DFT results

Formula, Symmetry, System, Functional, Lattice thermal conductivity along the a axis within a single 100 nm grain [W m⁻¹ K⁻¹], Grain-interior phonon thermal conductivity parallel to b at 100 nm grain size [W m⁻¹ K⁻¹], κL along c in a single 100 nm grain [W m⁻¹ K⁻¹]
FeO8Rh3Zn2, "R-3m, no. 166", at T = 300 K, r2SCAN+U, 15, 15, 11